Simulation summary

bare W(211) slab, recoil ejection of W from the surface, W PKA (outermost, 8 W–W bonds to the surface), E_PKA = 10.59 eV at 0° to the outward normal, 0.98 nm² cell, 0 K, 1 trajectory; r2SCAN molecular dynamics; out-of-plane kinetic energy of the tungsten atom at 195.63 fs 0.85 eV; out-of-plane kinetic energy of the tungsten atom at 249.63 fs 0.63 eV